Computed values

Crystal	Symmetry	Case	Theory	Remark	Average electron effective mass [m_e]
C₆H₈N₂O₂Se	No. 14	on the lattice of C6H8N2O2S	r2SCAN+D3(BJ)	-	1.49
Mo₃S₄Se₂	No. 8	+1.5% biaxial strain in the (001) plane	rev-vdW-DF2	doubtful	0.68
Ga5Al3As8	R3m	+1% uniaxial strain along [11-20]	DFT (PBEsol)	-	0.05
C₄H₈N₁₀O₈	No. 2	at 3 GPa	r2SCAN+D3(BJ)	doubtful	3.96